{"formula": "o-HfO2", "sg": "Pca21", "case": "Co at an interstitial site, optimal growth conditions for doping, Co at 0 eV on a chemical-potential scale where the pure element is 0", "xc": "r2SCAN with HSE06 band edges", "remark": "a lower state may be missing; not checked against measurements", "formation energy with Fermi level at valence band top (charge -3) [eV]": 19.49}
{"formula": "monoclinic As2Se3", "sg": "C2/m", "case": "Mn at an interstitial site, optimal growth conditions for doping, Mn at -1.78 eV on a chemical-potential scale where the pure element is 0", "xc": "r2SCAN+rVV10 with HSE06 band edges", "remark": "a lower state may be missing; not checked against measurements", "formation energy with Fermi level at valence band top (charge +2) [eV]": 0.03, "formation energy with Fermi level at valence band top (charge +1) [eV]": 1.07, "formation energy with Fermi level at valence band top (charge 0) [eV]": 1.93, "formation energy with Fermi level at valence band top (charge -1) [eV]": 2.47, "formation energy with Fermi level at valence band top (charge -2) [eV]": 4.44, "formation energy with Fermi level in mid gap [eV]": 1.09}
{"formula": "cubic MgO", "sg": "Fm-3m", "case": "K-for-Mg substitution, chemical potentials referenced to the elemental phases", "xc": "HSE", "remark": "not checked against measurements", "formation energy with Fermi level at valence band top (charge +1) [eV]": 8.34}
{"formula": "monoclinic InAl7N8", "sg": "Cm", "case": "Fe-for-In substitution, ordered alloy, μ(Fe) = -0.11 eV, μ(In) = 0 eV, with μ = 0 for each pure element", "xc": "r2SCAN with HSE06 band edges", "remark": "the defect may not keep this charge in a larger cell; not checked against measurements", "formation energy with Fermi level at valence band top (charge +3) [eV]": -1.34}
{"formula": "AlSb", "sg": "F-43m", "case": "Nb on Al's site, in the growth that favours it most, with chemical potentials relative to the elements of -0.81 eV for Nb and -0.37 eV for Al", "xc": "r2SCAN+rVV10 with HSE06 band edges", "remark": "the defect may not keep this charge in a larger cell; not checked against measurements", "formation energy with Fermi level at valence band top (charge +2) [eV]": 2.51}
{"formula": "monoclinic WO3", "sg": "P21/c", "case": "Pt at an interstitial site, optimal growth conditions for doping, Pt at 0 eV on a chemical-potential scale where the pure element is 0", "xc": "r2SCAN with HSE06 band edges", "remark": "a lower state may be missing; not checked against measurements", "formation energy with Fermi level at valence band top (charge +4) [eV]": -6.54, "formation energy with Fermi level at valence band top (charge +2) [eV]": -2.40, "formation energy with Fermi level in mid gap [eV]": -0.33}
{"formula": "alpha-MoTe2", "case": "I-for-Te substitution, growth conditions chosen to minimise the dopant's formation energy, chemical potentials of -1.06 eV (I) and -0.35 eV (Te) referenced to the elements", "xc": "r2SCAN+rVV10 with HSE06 band edges", "remark": "not checked against measurements", "formation energy with Fermi level at valence band top (charge +1) [eV]": 0.86, "formation energy with Fermi level at valence band top (charge 0) [eV]": 1.88, "formation energy with Fermi level at valence band top (charge -1) [eV]": 3.09, "formation energy with Fermi level in mid gap [eV]": 1.46}
{"formula": "HfZrO4", "sg": "Cmmm", "case": "Pt at an interstitial site, optimal growth conditions for doping, Pt at 0 eV on a chemical-potential scale where the pure element is 0", "xc": "r2SCAN with HSE06 band edges", "remark": "a lower state may be missing; not checked against measurements", "formation energy with Fermi level at valence band top (charge +3) [eV]": -2.93, "formation energy with Fermi level at valence band top (charge +2) [eV]": -1.05, "formation energy with Fermi level at valence band top (charge +1) [eV]": 2.00, "formation energy with Fermi level at valence band top (charge 0) [eV]": 4.50, "formation energy with Fermi level at valence band top (charge -1) [eV]": 9.11, "formation energy with Fermi level at valence band top (charge -2) [eV]": 12.57}
{"formula": "tetragonal perovskite BaTiO3", "case": "Ca-for-Ti substitution, growth conditions chosen to minimise the dopant's formation energy, chemical potentials of -5.31 eV (Ca) and -8.88 eV (Ti) referenced to the elements", "xc": "r2SCAN with HSE06 band edges", "remark": "the perfect host is probably unstable at 0 K; not checked against measurements", "formation energy with Fermi level at valence band top (charge 0) [eV]": 2.64, "formation energy with Fermi level at valence band top (charge -2) [eV]": 3.37, "formation energy with Fermi level in mid gap [eV]": 0.06}
{"formula": "rhombohedral ZnInGaO4", "sg": "R3m", "case": "Sr-for-In substitution, growth conditions chosen to minimise the dopant's formation energy, chemical potentials of -5.3 eV (Sr) and -2.98 eV (In) referenced to the elements", "xc": "r2SCAN with HSE06 band edges", "remark": "not checked against measurements", "formation energy with Fermi level at valence band top (charge +1) [eV]": 2.49}
{"formula": "triclinic Ge4Se3S", "sg": "P-1", "case": "Be-for-Ge substitution, ordered alloy, 2i site with mixed 1 S / 2 Se coordination, mean neighbour distance 2.53 Å, growth regime giving the lowest formation energy, Be and Ge chemical potentials of -1.87 and 0 eV referenced to the elemental phases", "xc": "r2SCAN+rVV10 with HSE06 band edges", "remark": "a lower state may be missing; not checked against measurements", "formation energy with Fermi level at valence band top (charge 0) [eV]": 1.21, "formation energy with Fermi level at valence band top (charge -2) [eV]": 4.15, "formation energy with Fermi level in mid gap [eV]": 1.21}
{"formula": "3R-InSe", "case": "As at an interstitial site, optimal growth conditions for doping, As at -0.14 eV on a chemical-potential scale where the pure element is 0", "xc": "r2SCAN+rVV10 with HSE06 band edges", "remark": "a lower state may be missing; not checked against measurements", "formation energy with Fermi level at valence band top (charge +2) [eV]": 2.29}